Formula, Case, Method, Remark, Result
a Ga vacancy with added 3 H near the interface of amorphous SiO2 on amorphous InGaZnO4, 2.6 Å into the amorphous InGaZnO4 from interface 1, HSE06 hybrid DFT, one site in one model; includes a wider rearrangement of the stack; this method missed its lab check, (+2/0) charge transition level above the a-InGaZnO4 VBM 1.02 eV
"near-interfacial V_O defect with one S atom added, a-Al2O3 on a-InGaZnO4", "in the amorphous Al2O3, 5.1 Å away from interface 1", HISS, one site in one model; a metastable level in HSE06; the passivant doesn't stay bonded at the defect; the defect moves or rebonds away from this site; an unsure charge correction; the same calculation in HSE06 missed its lab check, (+6/+5) charge transition level above the a-InGaZnO4 VBM 3.07 eV